Computed values

[r2SCAN+rVV10] C6H18N4O7S2 (P-1): electrons per atom (filled shells, N 2p) = 2.7, band centre from the valence band top (filled shells, N 2p) = -5.84 eV, electrons per atom (filled shells, S 3p) = 1.4, band centre from the valence band top (filled shells, S 3p) = -7.79 eV
[r2SCAN meta-GGA] Li2EuGeO2S2 (C2): magnetisation = 0.61 T
[r2SCAN meta-GGA] Mg2Zn11 (Pm-3): interband ε2 (0.5 eV) = 110, interband ε2 (0.75 eV) = 88, interband ε2 (1 eV) = 62, interband ε2 (1.25 eV) = 52, interband ε2 (1.5 eV) = 54, interband ε2 (2 eV) = 53
[r2SCAN meta-GGA] NiAuZn3 (P2_1/m): states at the Fermi level = 0.28 per eV per atom
[r2SCAN meta-GGA] CrCoGe (P6_3/mmc): absorption of a small sphere in water (400 to 700 nm) = 15 μm²/μm³, absorption of a small sphere in water (700 to 1350 nm) = 6.1 μm²/μm³
[r2SCAN+U] CuFeAsO6 (C2/c): field gradient Vzz (As) = 1.62 ×10²¹ V/m², field gradient's asymmetry (As) = 0.48, quadrupole coupling size (As) = 12.1 MHz, highest NQR line (As) = 6.30 MHz
[r2SCAN+rVV10] C2H8Br3CdN (P21/c): field gradient Vzz (N) = -1.19 ×10²¹ V/m², field gradient's asymmetry (N) = 0.99, quadrupole coupling size (N) = 0.587 MHz, highest NQR line (N) = 0.585 MHz, field gradient Vzz (Cd) = 3.55 ×10²¹ V/m², field gradient's asymmetry (Cd) = 0.35
[r2SCAN+rVV10] KY3Ag2Se6 (C2/m): mean Bader charge (K) = 0.78 e, mean Bader charge (Ag) = 0.42 e, mean Bader charge (Y) = 1.96 e, mean Bader charge (Se) = -1.25 e